| Compound | System | Functional | Remark | Indium-115 quadrupolar coupling C_Q [MHz] |
|---|---|---|---|---|
| a-InZnO (In:Zn = 5:1) | In atom (bonded to 5 O and 1 H; to 5 O without the defect; 2.18 Å from the defect) at an O vacancy holding two H (charge 0; as two H on metals; the missing O was bonded to 3 In; nearest metals In at 2.0 Å, In at 2.1 Å, In at 2.2 Å, In at 3.3 Å and Zn at 3.3 Å) | LAK on r²SCAN geometries | such values missed their lab check, which had only other elements; a learned potential made the glass | 287 |